We ran B2GP-PLYP-D3(BJ)//ωB97X-D3(BJ) on WFCl$_4$⁺ formation from gas-phase WF$_2$Cl$_4$ (e⁻ + WF$_2$Cl$_4$ → WFCl$_4$⁺ + F + 2e⁻) (remark: not checked against measurements) and found that its thermochemical threshold E$_{th}$(0 K) is 12.47 eV.
We ran PBE0-D3(BJ)//ωB97X-D3(BJ) on the gas-phase dissociative ionization e⁻ + Sb(iPr)Cl2 → SbCl2⁺ + iPr + 2 e⁻ (remark: not checked against measurements) and found that its thermochemical threshold E$_{th}$(0 K) is 10.53 eV.
When MoOBr$_2$⁺ formation from gas-phase MoOBr$_3$ (e⁻ + MoOBr$_3$ → MoOBr$_2$⁺ + Br + 2e⁻) is calculated with CCSD(T)//ωB97X-D3(BJ) (remark: not checked against measurements; some of this molecule's thresholds have a large triples correction), the thermochemical threshold E$_{th}$(0 K) is 11.67 eV.
When the gas-phase dissociative electron attachment e⁻ + AlH2(vinyl) → AlH(vinyl)⁻ + H is calculated with CCSD(T)//ωB97X-D3(BJ) (remark: not checked against measurements), the thermochemical threshold E$_{th}$(0 K) is 2.50 eV.
We ran r2SCAN-D4//ωB97X-D3(BJ) on the gas-phase dissociative ionization e⁻ + WF5(NCO) → WF4(NCO)⁺ + F + 2 e⁻ (remark: not checked against measurements) and found that its thermochemical threshold E$_{th}$(0 K) is 13.30 eV.
When dissociative electron ionisation of an isolated TaCl$_2$Br$_3$ molecule giving neutral TaCl$_2$Br$_2$, Br⁺ and 2 outgoing electrons is calculated with B2GP-PLYP-D3(BJ)//ωB97X-D3(BJ) (remark: not checked against measurements), the thermochemical threshold E$_{th}$(0 K) is 14.74 eV.
When the gas-phase dissociative ionization e⁻ + Ge(O)Me → GeMe + O⁺ + 2 e⁻ is calculated with CCSD(T)//ωB97X-D3(BJ) (remark: not checked against measurements), the thermochemical threshold E$_{th}$(0 K) is 18.19 eV.
We ran PBE0-D3(BJ)//ωB97X-D3(BJ) on the gas-phase dissociative electron attachment e⁻ + SiMe(OEt) → Si(OEt)⁻ + CH3 (remark: not checked against measurements) and found that its thermochemical threshold E$_{th}$(0 K) is 2.51 eV.
We ran CCSD(T)//ωB97X-D3(BJ) on VOCl⁺ formation from gas-phase VO$_2$Cl (e⁻ + VO$_2$Cl → VOCl⁺ + O + 2e⁻) (remark: not checked against measurements; some of this molecule's thresholds have a large triples correction) and found that its thermochemical threshold E$_{th}$(0 K) is 14.47 eV.
We ran ωB97M-V//ωB97X-D3(BJ) on dissociative electron attachment to gas-phase RhFCl yielding RhF⁻ + Cl (remark: not checked against measurements; a ground state's spin is unsure) and found that its thermochemical threshold E$_{th}$(0 K) is 2.34 eV.
When the dissociation of an isolated MoO$_2$(OH) molecule into MoO(OH) and O⁻ upon capture of a free electron is calculated with r2SCAN-D4//ωB97X-D3(BJ) (remark: not checked against measurements), the thermochemical threshold E$_{th}$(0 K) is 5.04 eV.
We ran r2SCAN-D4//ωB97X-D3(BJ) on dissociative electron attachment to gas-phase SeOCl yielding SeCl⁻ + O (remark: not checked against measurements) and found that its thermochemical threshold E$_{th}$(0 K) is 1.88 eV.